Relaxed structures from a DFT study of N in place of O at the head-to-tail 90° domain wall on (101) in tetragonal PbTiO3

They can include metastable forms and reference structures, such as a clean host or a free molecule. Learned potentials proposed many of the starting structures, and made any amorphous part.

The defect with the wall at one place (NO155Pb52Ti52, charge -1), relaxed in r2SCAN+rVV10:
260
Lattice="5.7218 7.7498 0 -5.7218 7.7498 0 2.6089 -0.0001 37.0891" pbc="T T T"
O 1.331 1.938 0.378
O -1.517 5.813 0.433
O 1.331 5.813 0.378
O 4.204 5.813 0.433
O -1.518 9.687 0.433
O 1.331 9.688 0.378
O 4.204 9.687 0.433
O 1.331 13.562 0.377
O -0.07 3.875 1.801
O -0.07 7.75 1.801
O 5.652 7.75 1.801
O -0.07 11.625 1.801
Ti -0.263 1.938 2.063
Ti -0.263 5.813 2.062
Ti -0.263 9.688 2.062
Ti -0.263 13.562 2.062
Pb 2.497 3.875 2.197
Pb 2.497 7.75 2.196
Pb -3.225 7.75 2.196
Pb 2.497 11.625 2.196
O 1.278 1.938 3.237
O -1.585 5.812 3.249
O 1.278 5.812 3.237
O -1.585 9.688 3.25
O 1.278 9.687 3.236
O 4.137 9.687 3.25
O 1.278 13.562 3.236
O 4.137 5.812 3.25
O 2.591 3.875 4.654
O 2.591 7.75 4.654
O -3.13 7.75 4.653
O 2.592 11.625 4.653
Ti -3.375 5.813 4.929
Ti 2.346 5.813 4.93
Ti -3.375 9.688 4.93
Ti 2.346 9.687 4.93
Pb -0.63 3.875 5.049
Pb 5.092 7.75 5.05
Pb -0.63 7.751 5.049
Pb -0.63 11.625 5.05
O 1.033 1.938 6.101
O -1.818 5.812 6.095
O 1.032 5.812 6.101
O 3.903 5.813 6.097
O -1.818 9.688 6.096
O 1.033 9.688 6.101
O 3.903 9.687 6.096
O 1.033 13.562 6.1
O -0.516 3.875 7.518
O 5.206 7.75 7.519
O -0.516 7.75 7.518
O -0.516 11.625 7.519
Ti -0.764 1.937 7.794
Ti -0.764 5.813 7.792
Ti -0.764 9.688 7.794
Ti -0.765 13.563 7.795
Pb 1.982 3.874 7.927
Pb -3.74 7.75 7.924
Pb 1.982 7.751 7.927
Pb 1.982 11.626 7.925
O 0.797 1.938 8.958
O -2.079 5.812 8.96
O 0.797 5.813 8.957
O 3.644 5.813 8.966
O -2.077 9.688 8.964
O 0.797 9.688 8.958
O 3.644 9.687 8.964
O 0.798 13.563 8.956
O 2.094 3.875 10.383
O -3.626 7.75 10.38
O 2.094 7.751 10.383
O 2.096 11.626 10.38
Ti 1.851 1.936 10.664
Ti 1.847 5.813 10.662
Ti 1.85 9.69 10.664
Ti 1.85 13.563 10.661
Pb -1.123 3.87 10.789
Pb -1.123 7.756 10.789
Pb 4.598 7.751 10.796
Pb -1.124 11.625 10.796
O 0.536 1.934 11.83
O -2.308 5.813 11.813
O 0.531 5.813 11.828
O 3.404 5.813 11.825
O -2.311 9.688 11.822
O 0.536 9.692 11.83
O 3.411 9.688 11.822
O 0.533 13.563 11.827
O -1.002 3.871 13.24
O 4.703 7.75 13.249
O -1.001 7.755 13.24
O -1.02 11.627 13.248
Ti -1.236 5.813 13.508
Ti 4.462 5.813 13.53
Ti -1.253 9.69 13.534
Ti 4.469 9.686 13.534
Pb 1.495 3.865 13.667
Pb -4.224 7.74 13.68
Pb 1.495 7.762 13.667
Pb 1.497 11.638 13.68
O 0.302 1.935 14.693
O -2.544 5.814 14.676
O 0.316 5.813 14.68
O 3.158 5.813 14.715
O -2.576 9.678 14.692
O 0.302 9.692 14.693
O 3.146 9.698 14.693
O 0.29 13.563 14.688
O 1.587 3.876 16.119
O -4.112 7.764 16.118
O 1.587 7.751 16.119
O 1.611 11.613 16.119
Ti 1.377 1.949 16.407
Ti 1.357 5.814 16.395
Ti 1.377 9.679 16.406
Ti 1.303 13.564 16.442
Pb -1.643 3.889 16.503
Pb -1.643 7.74 16.503
Pb 4.159 7.701 16.536
Pb -1.562 11.68 16.536
O 0.053 1.916 17.581
O -2.782 5.815 17.574
O 0.039 5.814 17.571
O 2.885 5.814 17.572
O -2.804 9.677 17.574
O 0.054 9.712 17.581
O 2.918 9.699 17.574
N -0.017 13.563 17.642
O -1.464 3.881 18.972
O -1.463 7.747 18.972
O 4.225 7.768 19.007
O -1.498 11.61 19.007
Ti -1.668 5.814 19.242
Ti 4.113 5.814 19.224
Pb 1.094 3.89 19.336
Pb 1.094 7.738 19.336
Pb 6.781 7.714 19.27
Ti -1.661 9.675 19.261
Ti 4.061 9.703 19.261
Pb 1.057 11.66 19.269
O -0.139 5.814 20.386
O 2.696 5.815 20.441
O 5.562 5.813 20.444
O -0.147 9.678 20.398
O 5.575 9.701 20.399
O 2.7 13.565 20.441
O 2.715 1.931 20.463
O 2.716 9.696 20.464
O 1.258 3.875 21.812
O 6.971 7.749 21.831
O 1.257 7.753 21.812
O 1.251 11.629 21.832
Ti 1.432 1.923 22.05
Ti 1.458 5.814 22.033
Ti 1.432 9.703 22.05
Ti 1.429 13.563 22.061
Pb 4.382 3.876 22.169
Pb -1.323 7.746 22.178
Pb 4.382 7.749 22.169
Pb 4.399 11.631 22.177
O -0.097 5.814 23.24
O -0.106 9.684 23.242
O 5.616 9.694 23.242
O 2.753 1.938 23.259
O 2.771 5.814 23.251
O 5.626 5.814 23.256
O 2.753 9.689 23.259
O 2.764 13.564 23.256
O 4.296 3.875 24.658
O -1.425 7.751 24.658
O 4.297 7.752 24.658
O 4.296 11.626 24.657
Ti -1.164 5.813 24.901
Ti 4.552 5.813 24.911
Ti -1.17 9.69 24.908
Ti 4.551 9.687 24.907
Pb 1.809 3.873 25.003
Pb -3.91 7.749 25.005
Pb 1.809 7.752 25.003
Pb 1.812 11.627 25.005
O 2.987 1.938 26.089
O 0.135 5.813 26.096
O 2.986 5.813 26.087
O 5.854 5.813 26.104
O 0.135 9.688 26.096
O 2.987 9.689 26.089
O 5.856 9.689 26.096
O 2.988 13.563 26.089
O 1.68 3.876 27.513
O 1.68 7.751 27.513
O 7.402 7.751 27.516
O 1.681 11.625 27.516
Ti 1.947 1.938 27.76
Ti 1.946 5.813 27.758
Ti 1.947 9.688 27.76
Ti 1.948 13.563 27.758
Pb -0.792 3.876 27.871
Pb -0.792 7.75 27.872
Pb 4.93 7.749 27.873
Pb -0.791 11.626 27.874
O 0.372 5.813 28.938
O 3.247 5.813 28.95
O 6.095 5.813 28.94
O 0.372 9.687 28.939
O 6.094 9.689 28.939
O 3.247 1.938 28.951
O 3.246 9.687 28.951
O 3.247 13.563 28.951
O 4.797 3.875 30.367
O -0.926 7.75 30.367
O 4.796 7.75 30.367
O 4.796 11.625 30.366
Ti -0.663 5.813 30.618
Ti 5.06 5.813 30.619
Ti -0.663 9.687 30.618
Ti 5.059 9.688 30.618
Pb 2.322 3.875 30.73
Pb -3.4 7.75 30.729
Pb 2.321 7.75 30.729
Pb 2.321 11.625 30.729
O 3.487 1.938 31.794
O 0.644 5.812 31.802
O 3.487 5.813 31.794
O 6.366 5.813 31.803
O 0.644 9.687 31.802
O 3.487 9.688 31.794
O 6.366 9.688 31.802
O 3.487 13.562 31.794
O 2.188 3.875 33.22
O 2.188 7.75 33.22
O 7.909 7.75 33.22
O 2.187 11.625 33.22
Ti 2.434 1.937 33.477
Ti 2.434 5.813 33.477
Ti 2.434 9.687 33.477
Ti 2.434 13.562 33.476
Pb -0.299 3.875 33.585
Pb -0.3 7.75 33.585
Pb 5.422 7.75 33.585
Pb -0.3 11.625 33.585
O 0.869 5.813 34.644
O 6.591 5.813 34.645
O 0.869 9.687 34.645
O 6.591 9.688 34.645
O 3.749 1.938 34.661
O 3.749 5.813 34.661
O 3.749 9.688 34.661
O 3.749 13.562 34.661
O 5.274 3.875 36.055
O -0.448 7.75 36.054
O 5.274 7.75 36.055
O 5.274 11.625 36.055
Ti -0.273 5.812 36.331
Ti 5.448 5.812 36.331
Ti -0.273 9.687 36.331
Ti 5.448 9.687 36.331
Pb 2.703 3.875 36.418
Pb -3.019 7.75 36.418
Pb 2.703 7.75 36.418
Pb 2.703 11.625 36.418

The defect with the wall at one place (NO155Pb52Ti52, charge -1), relaxed in r2SCAN+rVV10:
260
Lattice="5.7218 7.7498 0 -5.7218 7.7498 0 2.3966 -0.0001 37.0891" pbc="T T T"
O 1.127 1.937 0.375
O -1.72 5.812 0.43
O 1.127 5.812 0.375
O 4.002 5.812 0.43
O -1.72 9.687 0.43
O 1.127 9.687 0.375
O 4.002 9.687 0.43
O 1.127 13.562 0.374
O -0.273 3.875 1.798
O -0.273 7.75 1.798
O 5.449 7.75 1.798
O -0.273 11.625 1.798
Ti -0.465 1.937 2.063
Ti -0.465 5.812 2.063
Ti -0.464 9.687 2.063
Ti -0.464 13.562 2.063
Pb 2.295 3.875 2.198
Pb 2.295 7.75 2.198
Pb -3.427 7.75 2.198
Pb 2.295 11.625 2.198
O 1.075 1.938 3.235
O -1.788 5.812 3.248
O 1.075 5.812 3.235
O 3.935 5.812 3.248
O -1.788 9.688 3.248
O 1.075 9.687 3.235
O 3.934 9.687 3.248
O 1.076 13.562 3.235
O 2.39 3.875 4.652
O 2.39 7.75 4.652
O -3.332 7.75 4.651
O 2.39 11.625 4.651
Ti -3.574 5.812 4.93
Ti 2.147 5.812 4.931
Ti -3.574 9.687 4.931
Ti 2.148 9.687 4.931
Pb -0.828 3.875 5.052
Pb 4.894 7.75 5.053
Pb -0.828 7.75 5.052
Pb -0.828 11.625 5.053
O 0.833 1.937 6.1
O -2.018 5.812 6.094
O 0.832 5.812 6.099
O 3.703 5.813 6.096
O -2.018 9.688 6.095
O 0.832 9.688 6.099
O 3.703 9.687 6.095
O 0.833 13.562 6.099
O -0.715 3.875 7.517
O 5.007 7.75 7.517
O -0.715 7.75 7.517
O -0.715 11.625 7.517
Ti -0.96 5.813 7.794
Ti 4.76 5.813 7.796
Ti -0.96 9.688 7.795
Ti 4.762 9.687 7.795
Pb 1.787 3.874 7.93
Pb -3.935 7.75 7.928
Pb 1.787 7.751 7.93
Pb 1.787 11.625 7.928
O 0.599 1.938 8.957
O -2.276 5.812 8.96
O 0.6 5.813 8.957
O 3.447 5.813 8.966
O -2.274 9.688 8.964
O 0.599 9.688 8.957
O 3.447 9.687 8.964
O 0.6 13.562 8.955
O 1.896 3.875 10.382
O -3.823 7.75 10.379
O 1.896 7.75 10.382
O 1.898 11.625 10.379
Ti 1.655 1.936 10.666
Ti 1.651 5.813 10.665
Ti 1.655 9.689 10.666
Ti 1.654 13.563 10.663
Pb -1.318 3.87 10.794
Pb -1.318 7.756 10.794
Pb 4.403 7.751 10.801
Pb -1.319 11.625 10.801
O 0.338 1.934 11.83
O -2.506 5.813 11.815
O 0.334 5.813 11.828
O 3.206 5.813 11.826
O -2.509 9.687 11.822
O 0.338 9.692 11.83
O 3.213 9.688 11.823
O 0.335 13.563 11.825
O -1.202 3.871 13.242
O -1.202 7.755 13.242
O -1.221 11.626 13.249
O 4.502 7.75 13.25
Ti -1.435 5.813 13.513
Ti 4.262 5.813 13.534
Ti -1.453 9.69 13.538
Ti 4.269 9.686 13.539
Pb 1.299 3.865 13.676
Pb -4.421 7.741 13.686
Pb 1.299 7.762 13.675
Pb 1.3 11.637 13.686
O 0.101 1.935 14.694
O -2.743 5.813 14.68
O 0.115 5.813 14.682
O 2.959 5.813 14.72
O -2.777 9.676 14.696
O 0.101 9.691 14.694
O 2.946 9.699 14.697
O 0.089 13.562 14.686
O 1.375 3.876 16.123
O -4.323 7.765 16.12
O 1.376 7.75 16.124
O 1.4 11.612 16.121
Ti 1.165 1.95 16.413
Ti 1.145 5.814 16.402
Ti 1.166 9.678 16.413
Ti 1.094 13.564 16.446
Pb 3.965 3.937 16.548
Pb -1.848 7.743 16.514
Pb 3.964 7.695 16.548
Pb 3.874 11.637 16.514
O -0.166 1.918 17.577
O -2.998 5.814 17.585
O -0.18 5.814 17.569
O 2.669 5.814 17.585
O -3.022 9.674 17.588
O -0.165 9.71 17.577
O 2.701 9.701 17.588
N -0.235 13.563 17.632
O 4 3.859 19.021
O -1.687 7.747 18.989
O 4 7.768 19.022
O 4.034 11.631 18.989
Ti 3.853 5.815 19.239
Ti -1.911 5.814 19.252
Pb 6.538 7.707 19.291
Ti -1.91 9.677 19.269
Ti 3.813 9.702 19.269
Pb 0.815 11.669 19.289
Pb 0.848 3.886 19.351
Pb 0.848 7.744 19.351
O -0.354 5.813 20.405
O -0.365 9.676 20.416
O 5.357 9.703 20.416
O 2.475 13.565 20.446
O 2.489 1.93 20.47
O 2.478 5.814 20.45
O 5.344 5.813 20.454
O 2.489 9.697 20.471
O 1.014 3.876 21.811
O 6.72 7.749 21.83
O 1.013 7.751 21.811
O 1.001 11.629 21.831
Ti 0.993 1.921 22.056
Ti 1.009 5.814 22.051
Ti 0.994 9.707 22.057
Ti 0.994 13.563 22.075
Pb 3.815 3.882 22.161
Pb 3.815 7.745 22.161
Pb -1.879 7.755 22.177
Pb 3.844 11.623 22.176
O 2.414 1.938 23.239
O 2.427 5.815 23.234
O 2.414 9.688 23.239
O 2.425 13.565 23.24
O -0.445 5.813 23.253
O 5.278 5.814 23.274
O -0.453 9.682 23.255
O 5.268 9.697 23.255
O 3.885 3.876 24.646
O -1.836 7.751 24.644
O 3.885 7.752 24.647
O 3.885 11.626 24.644
Ti -1.597 5.814 24.891
Ti 4.124 5.813 24.899
Ti -1.599 9.692 24.894
Ti 4.122 9.685 24.894
Pb 1.372 3.872 25.002
Pb 1.373 7.754 25.002
Pb 7.098 7.751 25.004
Pb 1.377 11.626 25.004
O 2.563 1.937 26.078
O -0.296 5.813 26.091
O 2.561 5.814 26.077
O 5.423 5.813 26.101
O -0.296 9.689 26.091
O 2.563 9.69 26.078
O 5.426 9.688 26.091
O 2.564 13.564 26.078
O 1.254 3.875 27.5
O 1.253 7.751 27.5
O 6.976 7.751 27.503
O 1.254 11.625 27.503
Ti 1.518 1.938 27.754
Ti 1.517 5.813 27.751
Ti 1.517 9.688 27.753
Ti 1.518 13.563 27.753
Pb 4.5 3.876 27.867
Pb -1.222 7.75 27.865
Pb 4.5 7.75 27.866
Pb 4.5 11.626 27.864
O 2.819 1.938 28.942
O -0.053 5.813 28.93
O 2.819 5.813 28.939
O 5.67 5.813 28.933
O -0.053 9.687 28.931
O 2.819 9.687 28.942
O 5.669 9.689 28.931
O 2.82 13.563 28.941
O 4.372 3.875 30.36
O -1.35 7.75 30.359
O 4.372 7.75 30.36
O 4.371 11.625 30.358
Ti -1.087 5.812 30.613
Ti 4.635 5.813 30.614
Ti -1.087 9.687 30.614
Ti 4.635 9.688 30.613
Pb 1.896 3.875 30.727
Pb 7.618 7.75 30.727
Pb 1.896 7.75 30.727
Pb 1.896 11.625 30.727
O 3.064 1.938 31.787
O 0.22 5.812 31.795
O 3.064 5.813 31.787
O 5.942 5.813 31.797
O 0.22 9.687 31.796
O 3.064 9.688 31.787
O 5.942 9.688 31.796
O 3.064 13.562 31.787
O 1.769 3.875 33.214
O 7.49 7.75 33.214
O 1.768 7.75 33.214
O 1.768 11.625 33.214
Ti 2.014 1.937 33.474
Ti 2.014 5.812 33.474
Ti 2.014 9.687 33.474
Ti 2.014 13.562 33.474
Pb 5.001 3.875 33.584
Pb -0.72 7.75 33.584
Pb 5.002 7.75 33.584
Pb 5.002 11.625 33.584
O 0.452 5.812 34.64
O 6.174 5.812 34.641
O 0.452 9.687 34.64
O 6.174 9.687 34.641
O 3.332 1.937 34.656
O 3.332 5.812 34.656
O 3.331 9.688 34.656
O 3.331 13.562 34.656
O 4.859 3.875 36.051
O -0.863 7.75 36.051
O 4.859 7.75 36.051
O 4.859 11.625 36.051
Ti -0.69 5.812 36.33
Ti 5.032 5.812 36.33
Ti -0.69 9.687 36.33
Ti 5.032 9.687 36.33
Pb 2.284 3.874 36.419
Pb 2.284 7.75 36.419
Pb 8.006 7.75 36.419
Pb 2.284 11.625 36.419

The defect with the wall at one place (NO155Pb52Ti52, charge -1), relaxed in r2SCAN+rVV10:
260
Lattice="5.7218 7.7498 0 -5.7218 7.7498 0 2.1353 -0.0001 37.0891" pbc="T T T"
O 1.119 1.938 0.373
O -1.728 5.813 0.429
O 1.119 5.813 0.374
O 3.993 5.813 0.429
O -1.728 9.687 0.429
O 1.119 9.688 0.374
O 3.993 9.688 0.429
O 1.119 13.562 0.373
O -0.28 3.875 1.797
O -0.28 7.75 1.797
O 5.442 7.75 1.797
O -0.28 11.625 1.797
Ti -0.472 1.938 2.059
Ti -0.472 5.813 2.059
Ti -0.472 9.688 2.059
Ti -0.472 13.562 2.059
Pb 2.286 3.875 2.193
Pb 2.286 7.75 2.193
Pb -3.435 7.75 2.193
Pb 2.287 11.625 2.193
O 1.069 1.938 3.232
O -1.794 5.812 3.245
O 1.069 5.813 3.233
O 3.928 5.812 3.246
O -1.794 9.688 3.246
O 1.069 9.687 3.232
O 3.928 9.687 3.246
O 1.069 13.562 3.232
O 2.385 3.875 4.649
O 2.385 7.75 4.649
O -3.337 7.75 4.649
O 2.385 11.625 4.649
Ti -3.58 5.813 4.925
Ti 2.141 5.813 4.926
Ti -3.581 9.688 4.926
Ti 2.141 9.687 4.926
Pb -0.835 3.875 5.046
Pb 4.886 7.75 5.046
Pb -0.835 7.75 5.046
Pb -0.835 11.625 5.046
O 0.828 1.938 6.097
O -2.023 5.812 6.09
O 0.827 5.812 6.097
O 3.698 5.813 6.093
O -2.023 9.688 6.092
O 0.827 9.688 6.097
O 3.698 9.687 6.092
O 0.828 13.562 6.096
O -0.718 3.875 7.513
O 5.003 7.75 7.514
O -0.719 7.75 7.513
O -0.719 11.625 7.514
Ti -0.965 1.937 7.789
Ti -0.966 5.813 7.788
Ti -0.965 9.688 7.789
Ti -0.967 13.562 7.79
Pb 1.781 3.875 7.923
Pb -3.941 7.75 7.92
Pb 1.781 7.751 7.923
Pb 1.781 11.625 7.921
O 0.595 1.938 8.953
O -2.28 5.812 8.956
O 0.596 5.813 8.953
O 3.444 5.813 8.962
O -2.278 9.688 8.96
O 0.595 9.687 8.953
O 3.443 9.687 8.96
O 0.596 13.563 8.951
O 1.893 3.875 10.378
O -3.826 7.75 10.374
O 1.893 7.75 10.378
O 1.895 11.626 10.374
Ti 1.65 1.936 10.659
Ti 1.647 5.813 10.658
Ti 1.65 9.69 10.659
Ti 1.649 13.563 10.656
Pb -1.322 3.87 10.786
Pb -1.322 7.756 10.785
Pb 4.398 7.751 10.793
Pb -1.323 11.625 10.793
O 0.336 1.934 11.826
O -2.509 5.813 11.809
O 0.331 5.813 11.824
O 3.203 5.813 11.821
O -2.511 9.687 11.817
O 0.336 9.691 11.826
O 3.21 9.689 11.817
O 0.332 13.563 11.82
O -1.204 3.871 13.237
O -1.203 7.755 13.236
O 4.499 7.75 13.244
O -1.223 11.626 13.244
Ti -1.44 5.813 13.504
Ti 4.259 5.813 13.526
Ti -1.457 9.69 13.529
Ti 4.265 9.687 13.53
Pb 1.295 3.866 13.669
Pb -4.425 7.741 13.678
Pb 1.295 7.761 13.669
Pb 1.296 11.637 13.678
O 0.097 1.936 14.688
O -2.746 5.813 14.674
O 0.11 5.814 14.678
O 2.958 5.813 14.715
O -2.779 9.676 14.689
O 0.097 9.69 14.688
O 2.943 9.699 14.69
O 0.086 13.563 14.678
O 1.373 3.877 16.119
O 1.373 7.75 16.119
O -4.325 7.767 16.113
O 1.398 11.61 16.114
Ti 1.155 1.95 16.404
Ti 1.134 5.814 16.394
Ti 1.156 9.677 16.404
Ti 1.088 13.564 16.437
Pb -1.855 3.884 16.505
Pb -1.855 7.745 16.505
Pb 3.96 7.692 16.54
Pb -1.76 11.688 16.54
O -0.17 1.918 17.572
O -3.002 5.815 17.574
O -0.183 5.814 17.566
O 2.664 5.814 17.579
O -3.026 9.675 17.58
O -0.169 9.709 17.572
O 2.696 9.702 17.58
N -0.237 13.563 17.624
O -1.699 3.88 18.99
O -1.698 7.748 18.99
O 3.988 7.768 19.019
O -1.733 11.609 19.018
Ti -1.948 5.814 19.24
Ti 3.802 5.814 19.229
Pb 6.492 7.699 19.298
Ti -1.954 9.678 19.257
Ti 3.768 9.7 19.257
Pb 0.769 11.675 19.298
Pb 0.799 3.881 19.359
Pb 0.799 7.747 19.359
O -0.378 5.814 20.416
O 2.458 5.814 20.435
O -0.39 9.677 20.427
O 5.331 9.702 20.427
O 2.452 13.564 20.426
O 2.462 1.932 20.453
O 5.321 5.813 20.461
O 2.462 9.696 20.453
O 0.954 3.877 21.826
O 6.664 7.748 21.846
O 0.954 7.751 21.826
O 0.944 11.629 21.847
Ti 0.758 1.923 22.083
Ti 0.768 5.814 22.086
Ti 0.758 9.703 22.083
Ti 0.76 13.563 22.106
Pb 3.487 3.883 22.153
Pb 3.488 7.744 22.153
Pb -2.226 7.757 22.167
Pb 3.495 11.62 22.166
O 2.275 1.94 23.239
O 2.28 5.814 23.239
O 2.276 9.687 23.239
O 2.285 13.564 23.241
O -0.589 5.814 23.294
O 5.134 5.814 23.316
O -0.594 9.685 23.295
O 5.128 9.692 23.295
O 3.668 3.876 24.666
O -2.053 7.751 24.661
O 3.668 7.751 24.666
O 3.668 11.626 24.66
Ti -1.857 5.813 24.896
Ti 3.865 5.813 24.905
Ti -1.858 9.692 24.896
Ti 3.864 9.685 24.896
Pb 1.105 3.873 25.017
Pb 1.105 7.753 25.017
Pb 6.829 7.754 25.021
Pb 1.108 11.622 25.022
O 2.317 1.937 26.085
O -0.545 5.813 26.104
O 2.314 5.813 26.085
O 5.174 5.813 26.116
O -0.544 9.689 26.103
O 2.317 9.69 26.085
O 5.178 9.688 26.103
O 2.317 13.563 26.085
O 0.997 3.875 27.502
O 0.997 7.751 27.502
O 6.72 7.751 27.505
O 0.998 11.625 27.505
Ti 1.254 1.939 27.758
Ti 1.253 5.813 27.756
Ti 1.254 9.687 27.758
Ti 1.253 13.563 27.757
Pb 4.236 3.876 27.861
Pb 4.236 7.75 27.86
Pb -1.486 7.75 27.858
Pb 4.236 11.625 27.858
O 2.558 1.939 28.945
O -0.312 5.813 28.935
O 2.557 5.813 28.943
O 5.411 5.813 28.939
O -0.311 9.687 28.936
O 2.558 9.687 28.945
O 5.41 9.689 28.936
O 2.558 13.563 28.944
O 4.107 3.876 30.363
O -1.616 7.75 30.361
O 4.106 7.75 30.362
O 4.106 11.625 30.361
Ti -1.353 5.813 30.613
Ti 4.37 5.813 30.614
Ti -1.353 9.687 30.613
Ti 4.369 9.688 30.613
Pb 1.631 3.876 30.727
Pb 1.631 7.75 30.727
Pb 7.353 7.75 30.727
Pb 1.631 11.625 30.726
O 2.797 1.938 31.789
O -0.048 5.813 31.797
O 2.796 5.813 31.789
O 5.675 5.813 31.8
O -0.047 9.687 31.798
O 2.797 9.688 31.789
O 5.675 9.688 31.798
O 2.797 13.563 31.788
O 1.5 3.875 33.215
O 1.5 7.75 33.215
O 7.222 7.75 33.215
O 1.5 11.625 33.215
Ti 1.746 1.938 33.473
Ti 1.746 5.813 33.473
Ti 1.746 9.688 33.473
Ti 1.746 13.562 33.473
Pb 4.734 3.875 33.581
Pb -0.988 7.75 33.581
Pb 4.734 7.75 33.581
Pb 4.734 11.625 33.581
O 0.183 5.813 34.64
O 5.905 5.813 34.641
O 0.183 9.687 34.64
O 5.905 9.688 34.641
O 3.063 1.938 34.657
O 3.063 5.813 34.657
O 3.063 9.688 34.656
O 3.062 13.562 34.656
O 4.589 3.875 36.051
O -1.133 7.75 36.05
O 4.589 7.75 36.051
O 4.589 11.625 36.051
Ti -0.959 5.812 36.327
Ti 4.763 5.812 36.328
Ti -0.959 9.687 36.328
Ti 4.763 9.688 36.328
Pb 2.016 3.875 36.415
Pb 7.738 7.75 36.415
Pb 2.016 7.75 36.415
Pb 2.016 11.625 36.415
